ordered In0.25Ga0.375Al0.375Sb in P3m1 by DFT-PBEsol → cell volume per atom 30.3 Å³ per atom
PbFe2ZrO6 (lead iron zirconium oxide) in R32, on the lattice of PbAl2ZrO6 by DFT-r2SCAN → average nearest-neighbor distance ⟨dNN⟩ 1.975 angstrom, Fe-site bond length averaged over the 6 nearest neighbours 1.940 angstrom